- CuCoPtS4 (copper cobalt platinum sulfide) [Imma]: r2SCAN+SOC valence-band spin splitting Δv 0.00 meV, spin-splitting coefficient αVB 0.00 eV Å, magnitude of the conduction-band spin splitting 0.00 meV, spin-splitting coefficient α for conduction electrons 0.00 eV Å